First-principles data

Compound & Symmetry & System & Functional & Remark & Change in volume [%] \\
\hline
FeNi₅ & #164 & at 6 GPa & PBE & - & -2.859 \\
NbCu₂ & #181 & at 3 GPa & PBE & - & -1.608 \\
Sc₂PBr & #123 & at 12 GPa & PBEsol & - & -10.19 \\
LaGdV2O6 & P4/mmm & at 4 GPa & PBE & not the ground state & -2.757 \\
NaAsTe₂ & #127 & at 4.5 GPa & PBEsol & - & -13.06 \\
Ga₂TeSe & #156 & at 8 GPa & PBE+D3(BJ) & - & -14.90 \\
PbCdSTe & P4/mmm & at 0.5 GPa & PBE & - & -1.079 \\
Al₄As₃Sb & #160 & at 4 GPa & PBE & - & -5.600 \\